First-principles data

MACE-MPA-0 (machine-learned potential) gives a (112̄0) slab of CoNi₃ in R3̄m, rhombohedral (3.7-Å-thick slab) a surface energy of 2.4 J/m².

HISS gives the (11-20) surface of Ti2PdN in R-3m (4.4 Å film) (remark: doubtful: it includes the strain energy of another functional's geometry) a surface energy of 2.2 J/m².

WC gives a (110) slab of CsBr₂ in I4/mmm, tetragonal (3.4-Å-thick slab) a surface energy of 0.1 J/m².

HSE03 predicts that a (101) slab of LaNi₄Zn₂ in I4/mmm, tetragonal (11.7-Å-thick slab) (remark: doubtful: it includes the strain energy of another functional's geometry) has a surface energy of 1.4 J/m².